Simulation summary

HSE03 run on BiNbI8 [C2/m] finished: calculated lowest direct bandgap = 0.556 eV
PBE run on Ag3 Cd1 Ni1 Se4 [P-43m, cubic], +1% uniaxial strain along [001] finished: crystallographic density D_x = 5.887 g/cm^3, nearest-neighbor distance averaged over all atoms = 2.566 angstrom, shortest bond length from Se to its first coordination sphere = 2.498 angstrom, longest Se–neighbour distance in the first coordination sphere = 2.797 angstrom, average strain perpendicular to the loading direction = -0.432 %
LDA run on Mo1 S1 Se1 [P-6m2, hexagonal] finished: hole conductivity effective mass (directional harmonic mean) = 0.774 m_e
PBEsol run on molybdenum trioxide (MoO3), freestanding sheet finished: IP = 8.49 eV